rhombohedral Sb2Te3 (space group R-3m), interstitial Pd by r2SCAN+rVV10 with HSE06 band edges (remark: a lower state may be missing; a further charge may be stable; this method missed its lab check) => only stable charge 0.00 e